Computed values

1. monoclinic HfO2 (space group P21/c), La on Hf's site next to S on O's site, charge 0, spin 1/2, on the O site with 3 Hf at a mean 2.08 Å, about C1 symmetry, nucleus: O with 3 Hf at 2.06 to 2.24 Å and 1 S at 2.32 Å, 2.32 Å from the atom with the most spin: r2SCAN on HSE06 geometries (remark: this charge is never the stable one) ¹⁷O NQCC -3.33 MHz, Voronoi atomic spin population ρ 0.288 electrons
2. HZO (HfZrO4) (space group Pc, No. 7), manganese substitutional on hafnium, polar orthorhombic phase, Hf and Zr in alternate (001) planes, charge +1, spin 2, about C1 symmetry, nucleus: O with 1 Mn at 1.90 Å, 1 Hf at 2.10 Å and 1 Zr at 2.26 Å, 1.9 Å from the atom with the most spin: r2SCAN on HSE06 geometries (remark: a state with opposed spins is lower; the ground state is unsure) ¹⁷O NQCC -3.25 MHz, Voronoi atomic spin population ρ 0.208 electrons
3. baddeleyite (zirconia), silicon substitutional on zirconium next to a hafnium substitutional on zirconium, charge -1, spin 1/2, about C1 symmetry, nucleus: O with 1 Si at 1.66 Å, 1 Hf at 2.12 Å and 1 Zr at 2.22 Å, 1.66 Å from the atom with the most spin: r2SCAN on HSE06 geometries ¹⁷O NQCC -3.13 MHz, Voronoi atomic spin population ρ 0.052 electrons
4. quartz (silica) (space group P3221, No. 154), interstitial oxygen next to a hafnium substitutional on silicon, charge +2, spin 1, about C1 symmetry, nucleus: O with 1 O at 1.22 Å and 1 Si at 1.90 Å, 1.22 Å from the atom with the most spin: r2SCAN on HSE06 geometries ¹⁷O NQCC -10.2 MHz, Voronoi atomic spin population ρ 0.696 electrons
5. alpha-alumina (space group R-3c, No. 167), interstitial copper atom next to a zinc substitutional on aluminum, charge +1, spin 1/2, about C1 symmetry, nucleus: O with 3 Al at 1.86 to 2.07 Å, 1 Cu at 1.95 Å and 1 Zn at 2.13 Å, 1.95 Å from the atom with the most spin: HSE (remark: the sign means little, as η is near 1) ¹⁷O NQCC 2.16 MHz, electric field gradient asymmetry parameter 0.90
6. monoclinic gallium oxide, calcium substitutional on gallium, charge 0, spin 1/2, on the Ga site with 6 O at a mean 2.00 Å, about C1 symmetry, nucleus: O with 2 Ga at 1.91 to 2.07 Å and 1 Ca at 2.32 Å, with the most spin: r2SCAN on HSE06 geometries ¹⁷O NQCC -11.3 MHz, Voronoi atomic spin population ρ 0.714 electrons
7. bixbyite indium oxide, titanium substitutional on indium next to a nitrogen substitutional on oxygen, charge +1, spin 1/2, on the In site with 6 O at a mean 2.19 Å, about C1 symmetry, nucleus: O with 3 In at 2.12 to 2.25 Å and 1 Ti at 2.14 Å, 2.58 Å from the atom with the most spin: r2SCAN on HSE06 geometries (remark: this charge is never the stable one) ¹⁷O NQCC -2.02 MHz, Voronoi atomic spin population ρ 0.099 electrons